Calculated properties

r2SCAN meta-GGA predicts that the substitutional In-Pd pair (both on Cu sites) in copper (Fm-3m) (108 atoms in the defect-free supercell) (remark: not checked against measurements; only an order of magnitude, with no vibrational entropy) has a log10 of the equilibrium association constant K = [XY]/([X][Y]) in dilute solution at 100 °C (pair and free-solute concentrations per host atom) of 2.4 and a log10 of the equilibrium association constant K = [XY]/([X][Y]) in dilute solution at 400 °C (pair and free-solute concentrations per host atom) of 2.0.

r2SCAN meta-GGA predicts that the substitutional-interstitial Mn-H pair (Mn on the Al site) in aluminum (Fm-3m) (108 atoms in the defect-free supercell) (remark: not checked against measurements; the functionals find different magnetic states; may not be converged with the k-mesh; only an order of magnitude, with no vibrational entropy) has a log10 of the equilibrium association constant K = [XY]/([X][Y]) in dilute solution at 100 °C (pair and free-solute concentrations per host atom) of 2.2 and a log10 of the equilibrium association constant K = [XY]/([X][Y]) in dilute solution at 400 °C (pair and free-solute concentrations per host atom) of 1.8.